- GdDyO₂(OH)₂ (Pm): r²SCAN shifted to the HSE06 gap (remark: 4f levels left out) absorption threshold for vertical transitions at α = 1 μm⁻¹ 6.07 eV, computed absorption onset relative to the band gap 0.51 eV, absorption threshold for vertical transitions at α = 10 μm⁻¹ 6.34 eV, direct optical absorption coefficient α at λ = 589 nm 0.00 per μm, maximum theoretical PV efficiency for a 0.5-micrometer-thick absorber (direct absorption only) 0.0 %
- AgZnMn₄Se₈ (F4̄3m): r²SCAN zz component of the Ag electric-field-gradient tensor in its principal axis system 0.00 ×10²¹ V/m², zz component of the Zn electric-field-gradient tensor in its principal axis system 0.00 ×10²¹ V/m², zz component of the Mn electric-field-gradient tensor in its principal axis system -0.40 ×10²¹ V/m², EFG asymmetry parameter η at the Mn site 0.00, abs(CQ) for Mn 3.22 MHz, highest nuclear quadrupole resonance frequency of manganese 0.967 MHz
- RbTl₂ZrI₈ (P1̄): r²SCAN+rVV10 iodine 5p occupation number per atom 5.3, occupied I 5p band center relative to the Fermi level -2.47 eV
- PdAu₂Te₆ (P3̄1m): r²SCAN+rVV10 ρλ figure of merit along the worst transport axis 13.0 ×10⁻¹⁶ Ω m²
- Ca₂TaIr₄Ge₃ (P4̄m2), 193Ir Mössbauer spectrum: r²SCAN mean IS (vs. metallic Ir) 0.48 mm/s
- K(O₂)F₂ (C2/m): r²SCAN+rVV10 zz component of the K electric-field-gradient tensor in its principal axis system -1.20 ×10²¹ V/m², EFG asymmetry parameter η at the K site 0.45, abs(CQ) for K 1.74 MHz, highest nuclear quadrupole resonance frequency of potassium 0.901 MHz, zz component of the O electric-field-gradient tensor in its principal axis system -13.8 ×10²¹ V/m², EFG asymmetry parameter η at the O site 0.57
- Rb₂Mo₃O₉(SeO₃) (P6₃): r²SCAN in-plane (ab) hole effective mass 34 m_e, mh* (∥ c) 18 m_e
- ScZr6Zn (Amm2): r²SCAN zz component of the Sc electric-field-gradient tensor in its principal axis system -0.30 ×10²¹ V/m², EFG asymmetry parameter η at the Sc site 0.40, abs(CQ) for Sc 1.57 MHz, highest nuclear quadrupole resonance frequency of scandium 0.331 MHz, zz component of the Zn electric-field-gradient tensor in its principal axis system -2.44 ×10²¹ V/m², EFG asymmetry parameter η at the Zn site 0.37